{"formula": "Rb2MgMnF6", "sg": "Fm-3m", "case": "temperature: 300", "xc": "Boltzmann equation in r2SCAN+U", "mean phonon Γ/ω at 300 K (r2SCAN+U BTE) [%]": 3.11, "relative contribution of phonon coherences to the lattice thermal conductivity at 300 K (BTE, r2SCAN+U) [%]": 11.57}
{"formula": "CuPd2O3", "sg": "Cccm", "case": "temperature: 300", "xc": "Boltzmann equation in r2SCAN+U", "mean phonon Γ/ω at 300 K (r2SCAN+U BTE) [%]": 0.47, "relative contribution of phonon coherences to the lattice thermal conductivity at 300 K (BTE, r2SCAN+U) [%]": 0.58}
{"formula": "cubic F₃Mn₃N", "sg": "Pm-3m, no. 221", "case": "temperature: 300", "xc": "Boltzmann equation in r2SCAN+U", "mean phonon Γ/ω at 300 K (r2SCAN+U BTE) [%]": 4.42, "relative contribution of phonon coherences to the lattice thermal conductivity at 300 K (BTE, r2SCAN+U) [%]": 8.00}
{"formula": "monoclinic Cs₁₂Cu₅O₂₄V₆", "sg": "C2/m, no. 12", "case": "temperature: 300", "xc": "Boltzmann equation in r2SCAN+U", "mean phonon Γ/ω at 300 K (r2SCAN+U BTE) [%]": 9.60}